Simulation summary

When Y_Ge in alpha-quartz germania is calculated with DD-RSH-CAM (remark: this method missed its lab check on levels), the ZPL energy for electron capture by the 0 charge state is 4.86 eV, the reorganisation energy λ for electron capture by a centre of charge 0 is 1.96 eV, the mean phonon energy ħω for electron capture at q = 0 is 53 meV, the Huang–Rhys factor (lower bound) for electron capture in the 0 charge state is 36.9, the classical ΔEb for nonradiative electron capture at charge 0 is 1.08 eV and the luminescence peak if a centre of charge 0 captures an electron radiatively is 2.90 eV.

When As_i in wurtzite zinc oxide is calculated with r2SCAN with HSE06 band edges (remark: a lower state may be missing), the zero-phonon line (ZPL) for hole capture at q = +1 is 1.77 eV, the lattice relaxation energy for hole capture by the +1 charge state is 0.74 eV, the mean energy of the phonons coupled to hole capture by a centre of charge +1 is 50 meV, the lower limit of the Huang-Rhys parameter for hole capture at q = +1 is 14.7, the classical hole capture barrier from the configuration coordinate diagram (initial charge +1) is 0.36 eV and the spectral width of the emission at T = 300 K (h⁺ capture, initial q = +1) is 0.52 eV.